DFT results

We ran r2SCAN meta-GGA on TaNbAsP (Pmm2) and found that its lattice constant a is 3.384 Å, its lattice constant b is 3.394 Å, its lattice constant c is 11.60 Å, its density is 9.467 g/cm³, its mean distance to the nearest neighbour is 2.562 Å and its shortest distance from As to its first shell of neighbours is 2.598 Å.

We ran DFT (PBEsol) on Cs4LiAgV2O8 (Cm) and found that its lattice constant a is 12.37 Å, its lattice constant b is 6.010 Å, its lattice constant c is 8.316 Å, its density is 4.708 g/cm³, its mean distance to the nearest neighbour is 2.085 Å and its β of the conventional cell is 90.07 °.

When K2VPbAs2 (Ibam) is calculated with DFT (PBE), the lattice constant a is 7.622 Å, the lattice constant b is 15.23 Å and the lattice constant c is 6.276 Å.

In the lab, LiF (rock salt, Fm-3m) at ambient pressure shows a = 4.025 Å. In the lab, LiF (rock-salt, Fm-3m) at ambient pressure shows a density of 2.6 g/cm³. When rock salt LiF (at p = 5 GPa) is calculated with r2SCAN meta-GGA, the lattice constant a is 3.907 Å, the density is 2.889 g/cm³, the mean distance to the nearest neighbour is 1.953 Å, the shortest distance from F to its first shell of neighbours is 1.953 Å, the longest distance from F to its first shell of neighbours is 1.953 Å and the change in volume is -5.324 %.

When Fe2SiP (Pmc2_1) (ISPIN = 1) is calculated with DFT (PBE), the lattice constant a is 2.867 Å, the lattice constant b is 5.945 Å, the lattice constant c is 5.325 Å, the density is 6.247 g/cm³ and the mean distance to the nearest neighbour is 2.263 Å.

When K3TaO8 (I-42m) is measured, a = 6.79, c = 7.9 Å (K3CrO8 type). We ran r2SCAN meta-GGA on K3TaO8 (I-42m) and found that its lattice constant a is 6.817 Å, its lattice constant c is 7.762 Å, its density is 3.924 g/cm³, its mean distance to the nearest neighbour is 1.847 Å, its shortest distance from Ta to its first shell of neighbours is 2.007 Å and its longest distance from Ta to its first shell of neighbours is 2.061 Å.

When Pb2Sn2SeSTe2 (Pm) (-0.5% biaxial strain in the (001) plane) is calculated with DFT (PBE), the lattice constant a is 7.631 Å, the lattice constant b is 4.402 Å, the lattice constant c is 7.774 Å, the density is 6.849 g/cm³, the mean distance to the nearest neighbour is 3.017 Å and the shortest distance from Pb to its first shell of neighbours is 2.898 Å.

We ran DFT (PBE) on HoMn3Sn2 (P-62m) and found that its lattice constant a is 9.557 Å and its lattice constant c is 4.284 Å.